{"compound": "Ta-Mn-Ru compound Ta4Mn3Ru", "space_group": "Pmmm, No. 47", "method": "r2SCAN", "elastic stiffness constant C44 [GPa]": 173, "elastic stiffness constant C55 [GPa]": 107, "elastic stiffness constant C66 [GPa]": 104}
{"compound": "V2MoMn3B4", "space_group": "Amm2", "method": "r2SCAN", "elastic stiffness constant C44 [GPa]": 183, "elastic stiffness constant C55 [GPa]": 217, "elastic stiffness constant C66 [GPa]": 240}
{"compound": "bismuth indium sulfide (BiInS2)", "space_group": "P2_1/m, No. 11", "method": "r2SCAN+rVV10", "elastic stiffness constant C46 [GPa]": 3.9}
{"compound": "niobium vanadium oxide (NbVO4)", "space_group": "C222_1, No. 20", "method": "r2SCAN+U", "remark": "elastically unstable", "elastic stiffness constant C11 [GPa]": 291, "elastic stiffness constant C12 [GPa]": 177, "elastic stiffness constant C13 [GPa]": 121, "elastic stiffness constant C22 [GPa]": 278, "elastic stiffness constant C23 [GPa]": 117, "elastic stiffness constant C33 [GPa]": 189}
{"compound": "guanajuatite (bismuth triselenide)", "method": "r2SCAN+rVV10", "elastic stiffness constant C44 [GPa]": 26.1, "elastic stiffness constant C55 [GPa]": 22.6, "elastic stiffness constant C66 [GPa]": 3.5}
{"compound": "Sm2Co(SO4)2(TeO3)2", "space_group": "P-1", "method": "r2SCAN+U", "elastic stiffness constant C11 [GPa]": 100, "elastic stiffness constant C12 [GPa]": 27.1, "elastic stiffness constant C13 [GPa]": 41.0, "elastic stiffness constant C22 [GPa]": 100, "elastic stiffness constant C23 [GPa]": 37.2, "elastic stiffness constant C33 [GPa]": 76.9}
{"compound": "Cu3In7", "space_group": "Im-3m", "method": "r2SCAN", "elastic stiffness constant C11 [GPa]": 79.5, "elastic stiffness constant C12 [GPa]": 57.2, "elastic stiffness constant C44 [GPa]": 16.9}
{"compound": "Cu2PuO10P2", "space_group": "C2/m, No. 12", "method": "r2SCAN", "elastic stiffness constant C46 [GPa]": -20.0}
{"compound": "Sr2CuAuP2", "space_group": "P-6m2", "method": "r2SCAN", "elastic stiffness constant C11 [GPa]": 147, "elastic stiffness constant C12 [GPa]": 48.1, "elastic stiffness constant C13 [GPa]": 41.6, "elastic stiffness constant C33 [GPa]": 95.0, "elastic stiffness constant C44 [GPa]": 38.3}
{"compound": "silver copper gallium sulfide (AgCu2GaS4)", "space_group": "I-42m, No. 121", "method": "r2SCAN", "elastic stiffness constant C11 [GPa]": 92.1, "elastic stiffness constant C12 [GPa]": 79.6, "elastic stiffness constant C13 [GPa]": 71.6, "elastic stiffness constant C33 [GPa]": 91.8, "elastic stiffness constant C44 [GPa]": 25.2, "elastic stiffness constant C66 [GPa]": 35.9}
{"compound": "ordered Cd0.5Zn0.5O", "space_group": "R3m, No. 160", "method": "r2SCAN", "elastic stiffness constant C11 [GPa]": 156, "elastic stiffness constant C12 [GPa]": 92.3, "elastic stiffness constant C13 [GPa]": 96.1, "elastic stiffness constant C33 [GPa]": 221, "elastic stiffness constant C44 [GPa]": 16.1, "elastic stiffness constant C14 [GPa]": -11.4}
{"compound": "Sc3NbMn8", "space_group": "P1", "method": "r2SCAN", "elastic stiffness constant C24 [GPa]": -2.6, "elastic stiffness constant C25 [GPa]": 4.6, "elastic stiffness constant C26 [GPa]": 4.2, "elastic stiffness constant C34 [GPa]": 3.0, "elastic stiffness constant C35 [GPa]": 0.9, "elastic stiffness constant C36 [GPa]": 2.7}
{"compound": "Ti5NbIn6", "space_group": "Immm", "method": "r2SCAN", "elastic stiffness constant C11 [GPa]": 150, "elastic stiffness constant C12 [GPa]": 70.4, "elastic stiffness constant C13 [GPa]": 87.0, "elastic stiffness constant C22 [GPa]": 150, "elastic stiffness constant C23 [GPa]": 68.5, "elastic stiffness constant C33 [GPa]": 152}
{"compound": "Mo-Al compound MoAl12", "space_group": "Im-3, No. 204", "method": "r2SCAN", "elastic stiffness constant C11 [GPa]": 182, "elastic stiffness constant C12 [GPa]": 53.0, "elastic stiffness constant C44 [GPa]": 64.2}
{"compound": "strontium calcium indium nitride (Sr2CaInN)", "space_group": "P4/mmm, No. 123", "method": "r2SCAN+rVV10", "elastic stiffness constant C11 [GPa]": 82.1, "elastic stiffness constant C12 [GPa]": 22.2, "elastic stiffness constant C13 [GPa]": 26.9, "elastic stiffness constant C33 [GPa]": 96.6, "elastic stiffness constant C44 [GPa]": 38.4, "elastic stiffness constant C66 [GPa]": 24.2}
{"compound": "La2Rh2Al3", "space_group": "C2/m", "method": "r2SCAN", "elastic stiffness constant C44 [GPa]": 69.7, "elastic stiffness constant C55 [GPa]": 43.3, "elastic stiffness constant C66 [GPa]": 18.5, "elastic stiffness constant C15 [GPa]": 0.9, "elastic stiffness constant C25 [GPa]": -2.1, "elastic stiffness constant C35 [GPa]": 17.4}